1. tetragonal Al$_2$HfSc$_9$ [P4/mmm, No. 123], neutral scandium antisite on the aluminum site, 24-atom supercell: vdW-DF-C09 average DOS within approximately ±0.4 eV of the Fermi level 1.400 states/eV per atom
2. TaMoSe4, sheet: MS0 average DOS within approximately ±0.4 eV of the Fermi level 0.488 states/eV per atom
3. orthorhombic Fe$_4$H$_4$Ti$_3$Zr [Fmm2, No. 42]: DFT-HSE06 (remark: doubtful: the cells may be in different spin or electronic states, so their differences needn't come from the stated change) average DOS within approximately ±0.4 eV of the Fermi level 0.325 states/eV per atom, mixing enthalpy with respect to Pmma TiFeH and Pmma ZrFeH 99.61 meV/atom
4. monoclinic Co$_2$Fe$_3$Ni$_4$Pt$_3$ [Pm, No. 6], neutral platinum-site vacancy (next to 3 Co, 4 Fe, 1 Ni and 4 Pt), 24-atom supercell: WC average DOS within approximately ±0.4 eV of the Fermi level 0.876 states/eV per atom, spin polarization around the Fermi energy -51.64 %, net spin magnetisation per cell 31.4 Bohr magnetons, largest local spin magnetic moment μ$_{spin}$ 2.944 Bohr magnetons
5. tetragonal Se$_4$Ti$_5$ [I4/m, No. 87], bromine dopant on a selenium site, substitution level 1/12: DFT (LDA) average DOS within approximately ±0.4 eV of the Fermi level 0.756 states/eV per atom
6. rhombohedral Fe$_3$Mn$_3$Ni [R3m, No. 160], neutral iron-site vacancy (next to 6 Fe, 5 Mn and 3 Ni), 28-atom supercell: DFT-PBEsol (remark: doubtful) average DOS within approximately ±0.4 eV of the Fermi level 1.258 states/eV per atom, spin polarization around the Fermi energy 10.36 %, net spin magnetisation per cell 36.13 Bohr magnetons, largest local spin magnetic moment μ$_{spin}$ 2.465 Bohr magnetons
7. D019 Mg$_3$Y [P6$_3$/mmc, No. 194], neutral interstitial magnesium, 24-atom supercell: OFR2 average DOS within approximately ±0.4 eV of the Fermi level 0.649 states/eV per atom
8. CoNiW2P4 [P-3m1], neutral W vacancy, 32-atom cell: DFT-HSE06 average DOS within approximately ±0.4 eV of the Fermi level 0.213 states/eV per atom
9. hexagonal V$_2$W [P6$_3$/mmc, No. 194], neutral vanadium-site vacancy (site 2 of 2), 36-atom supercell: DFT-r2SCAN average DOS within approximately ±0.4 eV of the Fermi level 0.767 states/eV per atom
10. Mn6CN2 [P-31m], point defect S_N, 1 in 6: r2SCAN+rVV10 average DOS within approximately ±0.4 eV of the Fermi level 0.530 states/eV per atom, spin polarization around the Fermi energy -7.73 %, net spin magnetisation per cell 46.41 Bohr magnetons, largest local spin magnetic moment μ$_{spin}$ 2.710 Bohr magnetons
11. triclinic AuBa$_2$N$_2$ [P$\bar{1}$, No. 2], neutral barium-site vacancy, 30-atom supercell: DFT-r2SCAN average DOS within approximately ±0.4 eV of the Fermi level 0.542 states/eV per atom
12. tetragonal Ge$_2$Hf$_3$ [P4/mbm, No. 127], gold dopant on a hafnium site (6-fold site), substitution level 1/18: DFT-HSE06 average DOS within approximately ±0.4 eV of the Fermi level 0.420 states/eV per atom
13. La2AgGa2 [C2/m], neutral La vacancy (11-fold site), 30-atom cell: DFT-HSE06 average DOS within approximately ±0.4 eV of the Fermi level 0.609 states/eV per atom
14. cubic Cr$_2$NiS$_4$ [Fd$\bar{3}$m, No. 227]: OFR2 (remark: doubtful) average DOS within approximately ±0.4 eV of the Fermi level 0.487 states/eV per atom, spin polarization around the Fermi energy 66.32 %, largest local spin magnetic moment μ$_{spin}$ 2.650 Bohr magnetons [experimental value: Cr2NiS4 (monoclinic, C2/m): ordered moment = 2 μB (for Cr, neutron diffraction)]
15. orthorhombic Rh$_5$Sb$_4$Sr$_2$ [Fmmm, No. 69]: HSE03 average DOS within approximately ±0.4 eV of the Fermi level 0.445 states/eV per atom
16. A15 Mo3Sn [Pm-3n], Cu substituting for Mo, 1 in 24: rev-vdW-DF2 average DOS within approximately ±0.4 eV of the Fermi level 0.594 states/eV per atom